Simulation summary

compound; system; theory; remark; ΔE_stack w.r.t. AbbA BaC [meV per unit cell]
antiparallel bilayer of CdI2-type ZnBr2 on GaSe in AbbA CbA stacking; stacking notation starts at the bottom, capitals mark anions, common in-plane lattice imposed on the layers; HSE06-D3(BJ) on r2SCAN+rVV10 geometries; "not checked against measurements; sensitive to the layer spacing, which this method didn't relax"; -2.42